First-principles data

A substitutional S impurity at the O site in monoclinic HfZrO<sub>4</sub> (HZO) (P2<sub>1</sub>) (chemically ordered alloy, host site 2a with 2 Zr/1 Hf/1 O coordination, d<sub>avg</sub> = 2.21 Å, in the growth limit that most favors the defect, μ_S = -0.11 eV and μ_O = -2.95 eV vs. the elements) was studied in r2SCAN with HSE06 band edges (remark: an unsure finite-size correction; not checked against measurements), where its formation energy at the VBM for charge state +4 equals -4.05 eV.
Interstitial Ta in YAG (Y3Al5O12) (Ia-3d) (with the pure elements as reservoirs) was studied in DFT-HSE06 (remark: a lower state may be missing; an unsure finite-size correction; a hybrid suits this metal reservoir poorly; not checked against measurements), where its formation energy at the VBM for charge state +5 equals -11.62 eV.
A substitutional Ba impurity at the Si site in zincblende silicon carbide (at the chemical-potential limit giving the lowest formation energy, Δμ(Ba) = -0.53 eV, Δμ(Si) = -0.52 eV (elemental references)) was studied in r2SCAN with HSE06 band edges (remark: not converged with the cell's size; not checked against measurements), where its formation energy at the VBM for charge state +2 equals 7.14 eV, its formation energy at the VBM for charge state +1 equals 8.13 eV, its formation energy at the VBM for charge state 0 equals 9.59 eV, its formation energy at the VBM for charge state -1 equals 11.49 eV, its formation energy at the VBM for charge state -2 equals 14.09 eV and its formation energy with the Fermi level at midgap equals 9.24 eV.
N on Ge's site in GeSi3 (P-4m2) (an ordered alloy, in the growth that favours it most, with chemical potentials relative to the elements of -2.23 eV for N and 0 eV for Ge) was studied in r2SCAN with HSE06 band edges (remark: not checked against measurements), where its formation energy at the VBM for charge state +1 equals 3.49 eV, its formation energy at the VBM for charge state 0 equals 3.73 eV, its formation energy at the VBM for charge state -1 equals 4.55 eV and its formation energy with the Fermi level at midgap equals 3.73 eV.
Within r2SCAN with HSE06 band edges, interstitial W in tetragonal ZrSiO<sub>4</sub> (zirconium silicate) (I4<sub>1</sub>/amd) (optimal growth conditions for doping, W at 0 eV on a chemical-potential scale where the pure element is 0) (remark: a lower state may be missing; not checked against measurements) is found to have a formation energy at the VBM for charge state -4 of 31.17 eV and a formation energy with the Fermi level at midgap of 6.09 eV.
A substitutional Y impurity at the Mo site in 3R-molybdenum disulfide (at the chemical-potential limit giving the lowest formation energy, Δμ(Y) = -5.95 eV, Δμ(Mo) = -2.81 eV (elemental references)) was studied in r2SCAN+rVV10 with HSE06 band edges (remark: an unsure finite-size correction; not checked against measurements), where its formation energy at the VBM for charge state -3 equals 6.35 eV.
A substitutional Zn impurity at the Mg site in periclase (magnesium oxide) (at the chemical-potential limit giving the lowest formation energy, Δμ(Zn) = 0 eV, Δμ(Mg) = -2.66 eV (elemental references)) was studied in r2SCAN with HSE06 band edges + a polaron self-interaction correction (remark: not checked against measurements), where its formation energy at the VBM for charge state +1 equals -0.76 eV.
Within r2SCAN+rVV10 with HSE06 band edges, interstitial Na in zincblende gallium antimonide (F-43m) (optimal growth conditions for doping, Na at -0.78 eV on a chemical-potential scale where the pure element is 0) (remark: an unsure finite-size correction; a lower state may be missing; not checked against measurements) is found to have a formation energy at the VBM for charge state +1 of 0.38 eV and a formation energy with the Fermi level at midgap of 0.82 eV.
Within r2SCAN with HSE06 band edges, interstitial Si in orthorhombic HfO<sub>2</sub> (hafnium oxide) (Pca2<sub>1</sub>) (optimal growth conditions for doping, Si at 0 eV on a chemical-potential scale where the pure element is 0) (remark: a lower state may be missing; not checked against measurements) is found to have a formation energy at the VBM for charge state +3 of -5.02 eV, a formation energy at the VBM for charge state +2 of -2.09 eV, a formation energy at the VBM for charge state +1 of 2.46 eV, a formation energy at the VBM for charge state 0 of 6.87 eV, a formation energy at the VBM for charge state -1 of 12.05 eV and a formation energy at the VBM for charge state -2 of 16.52 eV.
Within r2SCAN with HSE06 band edges, a substitutional Au impurity at the Si site in β-silicon nitride (at the chemical-potential limit giving the lowest formation energy, Δμ(Au) = 0 eV, Δμ(Si) = -1.6 eV (elemental references)) (remark: not converged with the cell's size; not checked against measurements) is found to have a formation energy at the VBM for charge state +1 of 8.37 eV, a formation energy at the VBM for charge state 0 of 9.07 eV, a formation energy at the VBM for charge state -1 of 10.63 eV, a formation energy at the VBM for charge state -2 of 13.23 eV and a formation energy with the Fermi level at midgap of 7.46 eV.
Within r2SCAN+rVV10 with HSE06 band edges + a polaron self-interaction correction, a substitutional Gd impurity at the B site in hexagonal boron nitride (at the chemical-potential limit giving the lowest formation energy, Δμ(Gd) = -2.83 eV, Δμ(B) = -1.77 eV (elemental references)) (remark: not converged with the cell's size; the guest's 4f shell is frozen; not checked against measurements) is found to have a formation energy at the VBM for charge state +1 of 3.39 eV.
Within r2SCAN with HSE06 band edges, interstitial Ti in zincblende aluminum arsenide (optimal growth conditions for doping, Ti at -1.11 eV on a chemical-potential scale where the pure element is 0) (remark: a lower state may be missing; not checked against measurements) is found to have a formation energy at the VBM for charge state +2 of 0.64 eV, a formation energy at the VBM for charge state +1 of 1.28 eV and a formation energy with the Fermi level at midgap of 2.33 eV.